| formula | symmetry | expt. | method | result |
|---|---|---|---|---|
| Ba6Si2O9S | Fm-3m | - | HSE | computed minimum direct energy gap 4.84 eV |
| MgSn3O7 | Cc | - | HSEsol | computed minimum direct energy gap 3.13 eV; computed band gap with SOC 3.13 eV; volumetric mass density 6.57 g/cm^3; ΔE vs. competing phases 58 meV per atom |
| ClK2LaO12Sb4 | R-3 | - | HSE | computed minimum direct energy gap 3.77 eV |
| GdHf3O24PTi7 | P1 | - | HSE | computed minimum direct energy gap 4.81 eV |
| PbF2 | Fm-3m | band gap = 5.0 eV (cubic) | r2SCAN+rVV10 | computed minimum direct energy gap 5.03 eV |
| Cs3SnTe3 | C2/c | Cs3SnTe3 (monoclinic): density = 4.695 g/cm³ (single crystal, 223 K, calculated from lattice parameters, X-ray) | HSEsol | computed minimum direct energy gap 1.91 eV; computed band gap with SOC 1.82 eV; volumetric mass density 4.67 g/cm^3; ΔE vs. competing phases -95 meV per atom |
| As2Br2Cd2Si | I-42d | - | HSE | computed minimum direct energy gap 1.45 eV; computed band gap with SOC 1.43 eV |
| Cl6Na3Sc | R-3 | - | HSE | computed minimum direct energy gap 5.73 eV |
| Mo2Nb2O11 | P21/c | - | HSE | computed minimum direct energy gap 3.23 eV |
| Cd7Hg8O16Pd | P21/c | - | HSE | computed minimum direct energy gap 1.56 eV; volumetric mass density 8.64 g/cm^3; ΔE vs. competing phases 28 meV per atom |
| BeIn2O4 | Pnma | - | HSE | computed minimum direct energy gap 3.57 eV |
| InAlTe2 | P63mc | - | HSE | computed minimum direct energy gap 1.92 eV; computed band gap with SOC 1.58 eV; volumetric mass density 4.53 g/cm^3; ΔE vs. competing phases 17 meV per atom |